Calculated properties

According to GFN1-xTB (tight binding), ordered In0.5Ga0.5P (P3m1) (-2.25% biaxial strain in the (10-10) plane, other dimensions held) has an E_strain of 13.67 meV atom⁻¹ and an avg. in-plane stress (+ = tension) of -4.253 GPa. At the HSE06@PBE level, a 2D sheet of BiSbTe3 shows a computed energy band gap of 1.16 eV. According to DFT (PBEsol), CdInAlO4 (R3m) has an E_f of -1.93 eV atom⁻¹. According to DFT (PBE), D022 NbPd3 (I4/mmm) (-2.4% biaxial strain in the (100) plane) has a DOS within ~0.2 eV of EF of 0.482 states/eV per atom, a ⟨vF⟩ of 4.473 10⁵ m/s, an E_strain of 14.64 meV atom⁻¹ and an avg. in-plane stress (+ = tension) of -6.602 GPa. According to GLLB-SC, periclase (magnesia) (-0.75% uniaxial strain along [110]) has a CBM effective mass of 0.41 m0. At the PBE+D3 level, β-NaS (P63/mmc) shows a computed Eg (direct) of 1.207 eV. At the PBE+D3(BJ) level, LaYTe6 (Amm2) shows a V/N of 30.1 A^3/atom. At the PET-OMat-S (machine-learned potential) level, CdHgSnTe4 (I-4) shows an E_f of -0.24 eV atom⁻¹. According to DFT (PBE), TiSi3C4 (P3m1) has a harmonic average of the effective mass of holes over crystal directions of 0.719 m0. At the MACE-MPA-0 (machine-learned potential) level, ordered Cd0.25Hg0.25Zn0.5S (Cm) (at 6 GPa) shows a V/N of 21.4 A^3/atom. At the DFT (PBE) level, L10 AuCu (P4/mmm) shows a DOS within ~0.2 eV of EF of 0.315 states/eV per atom and a ⟨vF⟩ of 11.12 10⁵ m/s. According to vdW-DF2, BaSrTiRuO6 (P4mm) (-2.25% biaxial strain in the (110) plane) (remark: doubtful) has a spin polarization ratio near the Fermi energy of 10.18 % and a largest atomic spin magnetic moment of 0.309 μB.